DFT results

Within TPSS, orthorhombic TaTiHf4Nb2Si8 [Cmmm, #65] is found to have a density of states within about 0.4 eV of the Fermi level of 0.507 states/eV per atom.
AlB2-type HfB2 [P6/mmm, #191] was studied in optB88-vdW, where its density of states within about 0.4 eV of the Fermi level equals 0.100 states/eV per atom.